Computed values

Within r²SCAN, La4Au2Zn5Ag (space group #42) is found to have a mean distance from Zn to its 3 nearest neighbours of 2.657 Å.